First-principles data

FeIr3Rh [Cm] was studied in DFT (PBEsol) (remark: not the ground state), where its bulk modulus B0 equals 307 GPa. Within PET-OMat-S (machine-learned potential), Mg4NiGa intermetallic [I422] is found to have a bulk modulus B0 of 58 GPa. ZnSiS3 [R-3] was studied in HSE06 hybrid DFT, where its bulk modulus B0 equals 36 GPa. the cadmium aluminum indium oxide Cd2AlIn3O8 [R-3m] was studied in DFT (PBEsol), where its bulk modulus B0 equals 147 GPa.